Calculated properties

Task: estimate the r2SCAN result for interstitial B in TiAl3 in I4/mmm (another low site, B next to 4 Al and 2 Ti, 1.91 Å from the nearest ideal Ti site).
Answer: shortest boron-aluminum distance 2.03 Å and shortest boron-titanium distance 2.07 Å